Computed values

## Hf₅Se₄ (I4/m)
PET-MAD-S 1.6 (machine-learned potential) results
lowest optical phonon at the zone centre (negative if imaginary): 72.75 cm⁻¹

## CdI2-type SiS₂ (P3̄m1), rhodium replacing silicon (Rh_{Si}), 1 in 9
HSE06+D3(BJ) results
calculated widest gap near the Fermi level: 1.925 eV
calculated gap between filled and empty levels: 0.000 eV

## ordered MnCo₄Al₀.₅In₂.₅ (P2/m)
SevenNet-0 (machine-learned potential) results
transverse speed of sound in a polycrystal: 1.731 km/s
elastic Debye temperature: 242.9 K

## MgHfNiZn (F-43m), (110) surface, 4.4 Å film
LDA results
work function: 4.28 eV

## PtB (P3̄m1), (112̄0) surface plane, 4.6 Å film
HSE06 results
calculated band gap: 0.00 eV

## Au₆Mg (P4/mmm), neutral vacancy on the gold sublattice (V_{Au}) (12-fold site), 28-atom cell
r2SCAN+SOC results
density of states within about 0.4 eV of the Fermi level: 0.280 states/eV per atom

## RuZr₂Sr₃O₉ (P4/mmm), neutral ruthenium self-interstitial (Ruᵢ), 30-atom cell
r²SCAN results
largest shift of a host atom: 0.597 Å

## GaZnAu₂La (I4̄m2)
r²SCAN results
density of states within about 0.4 eV of the Fermi level: 0.566 states/eV per atom

## NiCu₅Ag₂Ru₄ (Cm)
PET-OMat-S (machine-learned potential) results
bulk modulus: 168 GPa

## Hf₂PSe (R3m), (112̄0) surface plane, 7.2 Å film
vdW-DF3-opt2 results
density of states within about 0.2 eV of the Fermi level: 0.637 states/eV per atom

## TaWS2Se2, sheet
PBEsol results
density of states within about 0.4 eV of the Fermi level: 0.481 states/eV per atom

## NiFeTi₄ (P4/mmm), (101) surface plane, 11.3 Å film
HSE06 results
remark: doubtful: it includes the strain energy of another functional's geometry
surface energy: 2.60 J/m²

## AlSr₂O₃H (I4mm), cadmium replacing aluminum (Cd_{Al}), 1 in 9
r2SCAN+SOC results
remark: doubtful: it includes the strain energy of another functional's geometry
substitution energy: 7.17 eV

## ZnCu₂SiSe₂Te₂ (C2)
PBEsol results
bulk modulus: 66 GPa

## Zr3PtNi2Zn3 (P31m), neutral Ni-on-Zr antisite, 27-atom cell, from the pure elements
MACE-MPA-0 (machine-learned potential) results
formation energy: 1.98 eV

## BiSn₅Sb₄ (I4/mmm)
r²SCAN results
density of states within about 0.2 eV of the Fermi level: 0.523 states/eV per atom

## 2H-MoTe₂, calcium replacing molybdenum (Ca_{Mo}), 1 in 8
LDA results
remark: doubtful: it includes the strain energy of another functional's geometry
substitution energy: 1.15 eV

## MoW₂Nb₂ (Fmm2), (010) surface plane, 9.0 Å film
BEEF-vdW results
work function: 4.77 eV

## NbAu2 (Cmcm)
PET-MAD-S 1.6 (machine-learned potential) results
bulk modulus: 161 GPa

## InCuSc (P6₃/mmc), neutral scandium self-interstitial (Scᵢ), 36-atom cell, from the pure elements
LDA results
remark: doubtful: it includes the strain energy of another functional's geometry
formation energy: 0.32 eV

## akimotoite (MgSiO3) (R-3), Zn substituting for Mg, 1 in 8
HISS results
calculated widest gap near the Fermi level: 8.911 eV
calculated gap between filled and empty levels: 8.911 eV
measured: undoped MgSiO3 (enstatite, Pbca): band gap 8.8 eV (300 K, normal-incidence specular reflectance)

## Al₅Cu₃NiCo (P4mm), neutral aluminum on the cobalt site (Al_{Co}), 40-atom cell, from the pure elements
SevenNet-0 (machine-learned potential) results
remark: doubtful: it relaxed to a cell whose proportions differ from the given one's by over 8%
formation energy: 1.70 eV

## Ni₃Co₂Fe₃ (P4mm), (110) surface plane, 5.2 Å film
PBEsol results
mean distance to the nearest neighbour: 2.411 Å
distance between the film's outermost nuclei: 3.575 Å
shortest distance between two atoms: 2.382 Å

## GaLaSrO₄ (I4mm), (100) surface plane, 9.6 Å film
r²SCAN results
surface energy: 1.24 J/m²

## Al₂CuPd₆ (Fmmm)
MS-B86bl results
remark: doubtful: it includes the strain energy of another functional's geometry
formation energy: -0.64 eV per atom

## Pt₂SnTiS₈ (P3m1)
HSE06 results
calculated widest gap near the Fermi level: 0.701 eV
calculated gap between filled and empty levels: 0.701 eV

## CrLiK₂F₆ (Fm3̄m)
HSE06 results
calculated widest gap near the Fermi level: 5.803 eV
calculated gap between filled and empty levels: 5.803 eV
largest spin moment on one atom: 2.853 μB

## Cu₂Ag₇ (R3̄), (101̄1) surface plane, 8.3 Å film
HSE06 results
work function: 3.96 eV

## AuAgRb₂H₆ (I4/mmm), (100) surface plane, 8.7 Å film
HSE06 results
ionization energy: 5.32 eV

## CdAt₂ (P3̄m1), atomically thin sheet, 3 layers
HSE06+D3 results
calculated smallest direct gap: 2.443 eV

## Cu₂NiMn (P4/mmm), neutral vacancy on the copper sublattice (V_{Cu}), 32-atom cell
PBEsol results
mean outward shift of the defect site's first shell of neighbours: -0.025 Å
largest shift of a host atom: 0.096 Å

## Nb4Mo3Cr (P4/mmm)
rev-vdW-DF2 results
density of states within about 0.2 eV of the Fermi level: 0.697 states/eV per atom